First-principles data

Compound	Symmetry	System	Functional	Remark	Axial ⁹¹Zr hyperfine coupling b (A∥ = a + 2b) [MHz]
monoclinic ZrO2	P21/c	interstitial H next to interstitial H, charge -1, spin 1/2, about C1 symmetry, nucleus: Zr with 7 O at 2.06 to 2.28 Å, 3.32 Å from the atom with the most spin	DD-PBE0 on HSE06 geometries	hardly checked against measurements for such a metal; this charge is never the stable one; the orbital term is left out, and may be large; the isotropic part lacks core polarization	-1.29